With r2SCAN+rVV10, we obtain for Cs2NiVSe4 in C2/c an electron density of states mass of 10 m_e, an effective density of conduction states at 300 K of 8.1e+20 per cm³, a distance to the next conduction band of its spin of 0.39 eV, a hole mass of 5.3 m_e, a hole density of states mass of 7.5 m_e and an effective density of valence states at 300 K of 5.2e+20 per cm³.
With r2SCAN+U, we obtain for CaVF5 in C2/c an electron density of states mass of 19 m_e, an effective density of conduction states at 300 K of 2.1e+21 per cm³, a distance to the next conduction band of its spin of 1.17 eV, a hole density of states mass of 39 m_e, an effective density of valence states at 300 K of 6.1e+21 per cm³ and a distance to the next valence band of its spin of 0.29 eV.
Calculations on ordered Sr0.75Ca0.25Po in Cmmm with r2SCAN+rVV10 yield an electron density of states mass of 0.82 m_e, an effective density of conduction states at 300 K of 1.9e+19 per cm³, a distance to the next conduction band of 0.01 eV, a hole mass of 0.58 m_e, a hole density of states mass of 1.1 m_e and an effective density of valence states at 300 K of 2.7e+19 per cm³.
With r2SCAN+U, we obtain for FeV2O6 in C2/m an electron density of states mass of 13 m_e, an effective density of conduction states at 300 K of 1.2e+21 per cm³, a distance to the next conduction band of its spin of 0.00 eV, a hole mass of 28 m_e, a hole density of states mass of 20 m_e and an effective density of valence states at 300 K of 2.2e+21 per cm³.
With DFT (r2SCAN), we obtain for ZnBeO2 in I-42d an electron density of states mass of 0.39 m_e, an effective density of conduction states at 300 K of 6e+18 per cm³, a distance to the next conduction band of 2.89 eV, a hole mass of 2.0 m_e, a hole density of states mass of 2.2 m_e and an effective density of valence states at 300 K of 8e+19 per cm³.
Calculations on Rb4CuGe2O7 in P-1 with DFT (r2SCAN) yield an electron density of states mass of 18 m_e, an effective density of conduction states at 300 K of 1.9e+21 per cm³, a distance to the next conduction band of its spin of 0.83 eV, a hole density of states mass of 18 m_e, an effective density of valence states at 300 K of 2e+21 per cm³ and a distance to the next valence band of its spin of 0.82 eV.
Calculations on Ba5PtAs2O in Cmc21 with r2SCAN+rVV10 yield an electron density of states mass of 3.5 m_e, an effective density of conduction states at 300 K of 1.6e+20 per cm³, a distance to the next conduction band of 0.00 eV, a hole mass of 0.82 m_e, a hole density of states mass of 1.3 m_e and an effective density of valence states at 300 K of 3.7e+19 per cm³.
With r2SCAN+rVV10, we obtain for C14H13BrF4N2O in P-1 an electron density of states mass of 5.7 m_e, an effective density of conduction states at 300 K of 3.4e+20 per cm³, a distance to the next conduction band of 0.00 eV, a hole mass of 15 m_e, a hole density of states mass of 9.0 m_e and an effective density of valence states at 300 K of 6.8e+20 per cm³.
With r2SCAN+U, we obtain for Zn2Fe3RhO8 in R-3m an electron density of states mass of 5.4 m_e, an effective density of conduction states at 300 K of 3.2e+20 per cm³, a distance to the next conduction band of its spin of 0.00 eV, a hole mass of 5.4 m_e, a hole density of states mass of 14 m_e and an effective density of valence states at 300 K of 1.4e+21 per cm³.
Calculations on Ba3Se2S in C2/c with r2SCAN+rVV10 yield an electron density of states mass of 1.0 m_e, an effective density of conduction states at 300 K of 2.5e+19 per cm³, a distance to the next conduction band of 0.45 eV, a hole mass of 0.91 m_e, a hole density of states mass of 1.9 m_e and an effective density of valence states at 300 K of 6.7e+19 per cm³.
With DFT (r2SCAN), we obtain for CdPt3O6 in Cmmm an electron density of states mass of 4.7 m_e, an effective density of conduction states at 300 K of 2.5e+20 per cm³, a distance to the next conduction band of 0.07 eV, a hole mass of 0.87 m_e, a hole density of states mass of 6.3 m_e and an effective density of valence states at 300 K of 4e+20 per cm³.
With r2SCAN+rVV10, we obtain for SrPS4 in P-1 an electron density of states mass of 5.6 m_e, an effective density of conduction states at 300 K of 3.4e+20 per cm³, a distance to the next conduction band of 0.47 eV, a hole mass of 0.95 m_e, a hole density of states mass of 1.0 m_e and an effective density of valence states at 300 K of 2.7e+19 per cm³.
Calculations on TlSbP2Se6 in P21 with r2SCAN+rVV10 yield an electron density of states mass of 2.3 m_e, an effective density of conduction states at 300 K of 8.9e+19 per cm³, a distance to the next conduction band of 0.00 eV, a hole mass of 1.5 m_e, a hole density of states mass of 2.0 m_e and an effective density of valence states at 300 K of 7.2e+19 per cm³.
With r2SCAN+rVV10, we obtain for C2H2ClN3 in Pca21 an electron density of states mass of 1.8 m_e, an effective density of conduction states at 300 K of 5.8e+19 per cm³, a distance to the next conduction band of 0.14 eV, a hole mass of 14 m_e, a hole density of states mass of 11 m_e and an effective density of valence states at 300 K of 8.8e+20 per cm³.
With r2SCAN+rVV10, we obtain for Cs4CuAuAs2 in C2/m an electron density of states mass of 0.66 m_e, an effective density of conduction states at 300 K of 1.4e+19 per cm³, a distance to the next conduction band of 0.88 eV, a hole mass of 1.5 m_e, a hole density of states mass of 1.5 m_e and an effective density of valence states at 300 K of 4.4e+19 per cm³.
Calculations on Sr2Cu2ThSe5 in C2/m with r2SCAN+rVV10 yield an electron density of states mass of 0.58 m_e, an effective density of conduction states at 300 K of 1.1e+19 per cm³, a distance to the next conduction band of 0.95 eV, a hole mass of 1.2 m_e, a hole density of states mass of 1.7 m_e and an effective density of valence states at 300 K of 5.8e+19 per cm³.